Calculated properties

- MnFePd₆ intermetallic (No. 123), on the lattice of MnFeNi6: optB86b-vdW density of electronic states g(E) within roughly 0.2 eV on either side of the Fermi level 0.777 states/eV per atom, spin polarization near the Fermi level -7.71 %, highest spin magnetic moment among all atomic sites 3.236 Bohr magnetons
- MoVS4 (P-6m2), +3% biaxial strain in the (0001) plane, other dimensions held: LDA density of electronic states g(E) within roughly 0.2 eV on either side of the Fermi level 0.419 states/eV per atom, spin polarization near the Fermi level -37.59 %, highest spin magnetic moment among all atomic sites 0.569 Bohr magnetons
- Pd4PtGe (P-6m2): r2SCAN density of electronic states g(E) within roughly 0.2 eV on either side of the Fermi level 0.714 states/eV per atom
- calcium copper phosphide (CaCuP) (No. 194), +1.5% uniaxial strain along [0001]: PBEsol density of electronic states g(E) within roughly 0.2 eV on either side of the Fermi level 0.182 states/eV per atom, strain energy 1.217 meV atom⁻¹, uniaxial stress (+ tensile, − compressive) 1.265 GPa
- Ti2CoAl (P4/mmm): PBE density of electronic states g(E) within roughly 0.2 eV on either side of the Fermi level 1.154 states/eV per atom, average Fermi velocity 1.913 10⁵ m/s, spin polarization near the Fermi level 10.10 %, highest spin magnetic moment among all atomic sites 0.374 Bohr magnetons, direction-averaged Drude plasma frequency 3.499 eV, intraband plasma energy for polarisation parallel to the basal plane 3.433 eV
- lead tin germanide (PbSnGe₂) (No. 160): PBE density of electronic states g(E) within roughly 0.2 eV on either side of the Fermi level 0.130 states/eV per atom
- Bi2RuFeO6 (R3), +0.8% biaxial strain in the (0001) plane: PBE density of electronic states g(E) within roughly 0.2 eV on either side of the Fermi level 0.735 states/eV per atom, spin polarization near the Fermi level 26.80 %, highest spin magnetic moment among all atomic sites 3.683 Bohr magnetons, strain energy 1.133 meV atom⁻¹, average in-plane normal stress (+ tensile, − compressive) 1.764 GPa
- Ni₆GaAl intermetallic (No. 123): PBEsol density of electronic states g(E) within roughly 0.2 eV on either side of the Fermi level 0.907 states/eV per atom, spin polarization near the Fermi level -39.97 %, highest spin magnetic moment among all atomic sites 0.247 Bohr magnetons